Simulation summary

| Compound | Space group | System | Functional | ħω_po [meV] | Longitudinal modulus CL as entered in AMSET [GPa] |
|---|---|---|---|---|---|
| AlIrSi | Aea2 | temperature: 300, carriers: holes, doping: 19 | r²SCAN | 42 | 343 |